First-principles data

Boltzmann equation in r2SCAN predicts that scheelite-type silver pertechnetate has a r2SCAN BTE coherent share of κ_lat at 300 K of 30.97 %, a κL anisotropy (max/min) at 300 K from the r²SCAN phonon BTE of 1.15, a lowest directional κL at 300 K (r2SCAN, phonon BTE) of 0.85 W/m·K, a mean relative phonon linewidth at 300 K (BTE, r2SCAN) of 6.77 % and an average lattice thermal conductivity at 300 K (r2SCAN) of 0.938 W/m·K. Boltzmann equation in r2SCAN+rVV10 predicts that trigonal Mg2ZnAs2 (#156) has a r2SCAN BTE coherent share of κ_lat at 300 K of 9.99 %, a κL anisotropy (max/min) at 300 K from the r²SCAN phonon BTE of 1.66, a lowest directional κL at 300 K (r2SCAN, phonon BTE) of 1.43 W/m·K, a mean relative phonon linewidth at 300 K (BTE, r2SCAN) of 3.56 % and a lattice thermal conductivity (κxx + κyy + κzz)/3 at 300 K (r2SCAN, BTE) of 2.07 W/m·K.